Simulation summary

rev-vdW-DF2 run on step in which adsorbed CH3NC(CH2)O and adsorbed O react to give adsorbed CH3NC(CH)O and adsorbed OH on Ru(10-11) (remark: not checked against measurements) finished: surface reaction energy ΔE, each adsorbate in its own cell = 0.46 eV